Computed values

At the r2SCAN level, Ca3Ge (Pm-3m, no. 221) shows a density of 2.82 g/cm³, an energy above competing phases of 172 meV/atom, a cohesive energy of 2.90 eV/atom and a states at Fermi level of 0.08 per eV per atom.
According to r2SCAN+U, NiThO3 (Pnma) has a density of 9.26 g/cm³ and an energy above competing phases of 102 meV/atom.
According to r2SCAN, Zr2ZnN (Cmcm) has a density of 6.97 g/cm³, an energy above competing phases of 27 meV/atom, a cohesive energy of 5.56 eV/atom and a states at Fermi level of 0.48 per eV per atom.
Experiment gives La2NiO4 (Fmmm) a density of 7.02 g/cm³ (powder, 298 K, from literature cell parameters, X-ray density). According to r2SCAN+U, low-temperature orthorhombic La2NiO4 has a density of 6.96 g/cm³ and an energy above competing phases of 10 meV/atom.